First-principles data

- MgSnSi2O6 [R3], sheet, 1 layer: r²SCAN+D3(BJ) formation energy -2.5 eV per atom
- tetragonal Pd12CuSn3 [P4/mmm], neutral Cu antisite on the Sn site (Cu_Sn) (site 2 of 2), 32 atoms per supercell, pure elements as reference: PET-OMat-S (machine-learned potential) formation energy 1.9 eV
- rhombohedral ZrTi6Sn2Si2 [R3m]: DFT (r2SCAN) density 5.739 g/cm³, mean distance to the nearest neighbour 2.731 Å, lattice constant a 5.570 Å, lattice constant c 21.71 Å, mean distance from Sn to its 10 nearest neighbours 2.890 Å, mean distance from Si to its 10 nearest neighbours 2.866 Å
- L12 Pd3Cu, Co-for-Cu substitution (Co_Cu), 1 of 8 replaced: DFT (r2SCAN) (remark: doubtful) density of states within about 0.4 eV of the Fermi level 0.962 states/eV per atom, spin polarisation near the Fermi level -9.67 %, net spin moment of the cell 2.839 μB
- tetragonal Fe3Co4Ga [P4/mmm], neutral Fe vacancy (V_Fe) (site 3 of 3), 32 atoms per supercell, pure elements as reference: DFT (r2SCAN) formation energy 3.5 eV
- InGeI3 [Cmcm], (110) surface, 8.3 Å film: DFT (LDA) electron affinity 3.9 eV
- orthorhombic DyWB4 [Pbam]: DFT (PBEsol) lattice constant a 5.983 Å, lattice constant b 11.59 Å, lattice constant c 3.563 Å, density 10.48 g/cm³, mean distance to the nearest neighbour 2.010 Å, shortest distance between two atoms 1.759 Å
- Y5NiSe4 [I4/m]: DFT (PBEsol) volume 23 Å³ per atom
- Ca2ScCuO6 [Fm-3m]: DFT (r2SCAN) calculated band gap 0.0 eV
- NaCl-type MnN, Ag-for-Mn substitution (Ag_Mn), 1 of 16 replaced: DFT (PBEsol) (remark: not the ground state) density of states within about 0.4 eV of the Fermi level 0.615 states/eV per atom, spin polarisation near the Fermi level -13.04 %, net spin moment of the cell 41.02 μB, largest spin moment on one atom 2.537 μB
- monoclinic Sb6S4Te5 [Cm], ultrathin sheet, 2-layer: r²SCAN+rVV10+SOC calculated band gap 0.4 eV
- Pd4In3Al [P4/mmm]: DFT (PBEsol) volume 16 Å³ per atom